Computed values

Crystal	Symmetry	Case	Method	E_surf [J/m2]	experiment
β-silicon nitride	-	(0001) surface, 7.3 Å film	PET-OMat-S (machine-learned potential)	2.72	Si3N4 (phase not stated): mean surface energy 1.8 J/m² (clean powder surface)
MnBi	P63/mmc	(10-10) surface, 3.7 Å film	PBEsol	0.76	-
intermetallic NiCu2	Immm	(010) surface, 3.5 Å film	PET-OMat-S (machine-learned potential)	1.86	-
trigonal tellurium	-	(10-11) surface, 14.8 Å film	PBEsol	0.62	-